According to AM05, FHSr in No. 216 (-1.5% biaxial strain in the (001) plane) has a V/N of 15.9 Å3/atom.